rev-vdW-DF2 run on α-cristobalite SiO2(101) with 4.9 single silanols per nm², band of the umbrella of CH3 bonded to Si (3 modes per cell) at the reacting site after the step Hf-O-H* + SiMe3(NMe2) → Hf-O-SiMe3* + HNMe2 (earlier: HfCl4 binds at O-H and loses Cl as HCl, then H2O replaces the grafted group's Cl with OH, releasing HCl (three times)), 1.6 nm² cell (remark: such values missed their lab check in r2SCAN+rVV10; another conformer than in r2SCAN+rVV10; the product may have lower forms) finished: harmonic wavenumber (intensity-weighted mean) = 1237 cm-1